Calculated properties

Compound & Case & Functional & Remark & Decadic logarithm of the uptake rate ratio r(Mo(110))/r(SiO2) at 150 °C & Decadic logarithm of the uptake rate ratio r(Mo(110))/r(SiO2) at 250 °C & Decadic logarithm of the uptake rate ratio r(Mo(110))/r(SiO2) at 350 °C \\
\hline
bare Mo(110) as against amorphous SiO2 with 4.1 × 10¹⁴ OH/cm² & initial uptake of pentakis(dimethylamido)tantalum with no inhibitor, precursor pressure of 10 Pa & transition-state theory on rev-vdW-DF2//r2SCAN+rVV10 (no better than guessing on published processes) & this method missed its lab check on sticking probabilities; first steps on ideal surfaces, not a film's selectivity; one patch of a glass that a learned potential made; the slab has a lower form; this approach missed its lab check on selectivity; uptake on Mo(110) may be too high & 0.0 & 0.0 & 0.0 \\